a shorted capacitor of wurtzite Al0.67Sc0.33N (0001) between Mo(110) electrodes, 8 cation planes thick, ordered alloy with zigzag chains of the rarer cation, bcc Mo strained to fit the film, abrupt single-domain model, with Sc in place of all the outermost cations at its top interface, polarized away from the top interface by TASK on r2SCAN+rVV10 geometries (remark: the same calculation in HSE06 missed its lab check; carriers spilled into the film in r2SCAN+rVV10, so barriers and fields reflect a pinned band edge, not the interface) => conduction-band offset from the electrode Fermi level (P away from the interface) -0.40 eV, electron Schottky barrier height with polarization pointing toward the interface 1.95 eV, p-type Schottky barrier with polarisation pointing away from the interface 4.52 eV, hole Schottky barrier height with polarization pointing toward the interface 2.17 eV
monoclinic HfO2 in P21/c, Ca on Hf's site next to N on O's site, charge +1, spin 1, on the O site with 3 Hf at a mean 2.08 Å, about C1 symmetry, nucleus: O with 1 N at 1.26 Å, 2 Hf at 2.30 to 2.36 Å and 1 Ca at 2.43 Å, 1.26 Å from the atom with the most spin by DD-PBE0 on HSE06 geometries => isotropic hyperfine interaction with the oxygen-17 nucleus -18.9 MHz, ¹⁷O dipolar hyperfine coupling T (A∥ = a$_{iso}$ + 2T) 20.6 MHz, ¹⁷O nuclear quadrupole coupling e²Qq/h -8.48 MHz, Voronoi atomic spin population ρ 0.456 electrons
monoclinic gallium oxide, substitutional Ca impurity at the Ga site complexed with an O vacancy (Ca$_{Ga}$–V$_{O}$), 3 Ga around the O site (mean 1.91 Å) and 6 O around the Ga site (mean 2.00 Å), M = 1 μ_B for charge +2, 0 μ_B for charge +1, charge +2 in its metastable form by HISS (remark: such barriers missed their lab check, and real ones can be far lower) => ΔE$_{b}$ for electron capture, q = +2 (classical, from potential energy curves along the configuration coordinate) 1.88 eV, Marcus barrier for electron capture in charge state +2 1.70 eV
amorphous In-Ga-Zn-O (In:Ga:Zn = 1:2:1), O atom (bonded to 1 In, 1 Ga and 1 Zn; 3.68 Å from the defect) at interstitial H (charge -1; as a hydroxyl; nearest metals Zn at 2.5 Å, Ga at 2.5 Å, Ga at 2.6 Å, Zn at 2.9 Å and Ga at 3.1 Å) by LAK on r2SCAN geometries (remark: such values missed their lab check; a learned potential made the glass; it may ionize in a larger cell; metals trap two of the electrons, and in HSE06 such forms are almost never as stable as charge +1; includes a lasting rearrangement of the glass) => electric quadrupole coupling constant C_Q of the O-17 nucleus 4.70 MHz
amorphous-phase In$_{2}$O$_{3}$, reaction In-O + CH3OH → In-OCH3 + H-O of one molecule with one In-O bond, at a typical 2.19 Å In–O bond (attacked In with CN = 6 to O, leaving O bound to 4 In, angles 97°, 98° and 99° to the bond), final state by r2SCAN+rVV10 (remark: a learned potential made the glass; other bonds change too; the molecule splits at another bond first; the attacked bond doesn't fully break) => Bader charge on the attacked In atom 1.92 e, AIM charge on the departing oxygen atom -1.32 e, Bader charge on the O atom of the molecule -1.25 e, Bader effective charge of the H atom that undergoes transfer 0.66 e
NH$_{2}$/NH-terminated β-Si$_{3}$N$_{4}$(0001) (6.0 NH$_{2}$ nm⁻², 6.0 NH nm⁻²), band of the bend of NH bonded to two Si (the 3rd highest in wavenumber of 3 such; one mode per cell) at the reacting site after the step N-H* + SiMe3Cl → N-SiMe2Cl* + CH4, cell area 1.5 nm² by GGA-PBEsol (remark: not checked against measurements; the product may have lower forms) => infrared intensity I$_{⊥}$ (per cell, field perpendicular to the surface plane) 0.6 km/mol
CCC* → C2* + C* on Al/Ru-terminated RuAl(110) by r2SCAN+rVV10//rev-vdW-DF2 (remark: not checked against measurements; the slab's lower magnetic state isn't used) => Δ$_{r}$E for separately adsorbed species -0.37 eV
m-zirconia, substitutional Al impurity at the Zr site complexed with an O vacancy (Al$_{Zr}$–V$_{O}$), charge +2, spin 1/2, on the O site with 3 Zr at a mean 2.09 Å, about C1 symmetry, nucleus: O with 3 Zr at 2.02 to 2.23 Å, 2.58 Å from the atom with the most spin by r2SCAN on HSE06 geometries => ¹⁷O nuclear quadrupole coupling e²Qq/h -1.19 MHz, Voronoi atomic spin population ρ 0.063 electrons